Computed values

## BReTi (21-30) (P-62m)
r2SCAN results
surface energy: 2.92 J/m²

## Ca7O32PbZn24 (1-10) (P1)
r2SCAN results
surface energy: 0.64 J/m²

## AlCoSc (102) (Amm2)
r2SCAN results
surface energy: 1.76 J/m²

## Mg2Sc2Y (001) (I4/mmm)
r2SCAN results
surface energy: 1.02 J/m²

## Ba5O14V5 (01-11) (P-3m1)
r2SCAN results
remark: may be polar
surface energy: 0.91 J/m²

## BaGe2Li3 (001) (C2/m)
r2SCAN results
surface energy: 0.50 J/m²

## La2SnSb (Cmcm), (131) surface
r2SCAN results
surface energy: 0.76 J/m²

## ZrGa2-type Al2Ti (010)
r2SCAN results
surface energy: 1.70 J/m²

## Nb4CoSi (P4/mcc), (101) surface, no spin
PBEsol results
surface energy: 2.72 J/m²

## MgSTe2Zn2 (100) (Imm2)
r²SCAN+rVV10 results
surface energy: 0.40 J/m²

## Mo4O15Y2 (111) (P21/c)
r2SCAN results
surface energy: 0.53 J/m²

## AlCl8W (111) (Cmcm)
r2SCAN results
surface energy: 0.03 J/m²

## Ba2Mg15Al2 (R-3m), (11-20) surface
r2SCAN results
surface energy: 0.73 J/m²

## Cs12F28Ir3V (110) (Immm)
r2SCAN results
remark: perhaps lowered by a distortion
surface energy: 0.28 J/m²

## NiY3 (110) (Pnma)
r2SCAN results
surface energy: 1.18 J/m²

## Ir3Mo (110) (Pm-3m)
r2SCAN results
surface energy: 2.97 J/m²

## Ga6Mn5 (42-1) (C2/m)
r2SCAN results
surface energy: 1.22 J/m²

## BNaPt3 (10-12) (P6/mmm)
r2SCAN results
surface energy: 1.56 J/m²

## AuNSc3 (110) (Pm-3m)
r2SCAN results
surface energy: 1.57 J/m²

## MgRu5Sc6 (001) (Immm)
r2SCAN results
surface energy: 1.81 J/m²

## Br4RbTm (110) (C2/c)
r²SCAN+rVV10 results
surface energy: 0.08 J/m²

## La2Pt3Si (11-23) (R-3m)
r2SCAN results
surface energy: 0.99 J/m²

## FeSi-type ReSi (211)
r2SCAN results
surface energy: 2.67 J/m²

## AgCd2GaSe4 (31-3) (Cm)
r²SCAN+rVV10 results
surface energy: 0.42 J/m²

## Nd4O14Sn3Ti (21-31) (R-3m)
r2SCAN results
surface energy: 1.43 J/m²

## Ge4Ti3Zr2 (021) (Pnma)
r2SCAN results
surface energy: 1.95 J/m²

## La2O (201) (P4/mmm)
r2SCAN results
surface energy: 0.86 J/m²

## BeCoTa4 (103) (I422), no spin
r2SCAN results
surface energy: 2.99 J/m²

## GaLi4Pd3 (10-11) (R-3m)
r2SCAN results
surface energy: 0.95 J/m²

## SiW2 (010) (Fddd)
PBEsol results
surface energy: 2.84 J/m²

## BNiTa4 (112) (P4/mcc), no spin
r2SCAN results
surface energy: 3.08 J/m²

## Cu2MgSnTe4 (I-4), (110) surface
r2SCAN results
remark: may be polar
surface energy: 0.41 J/m²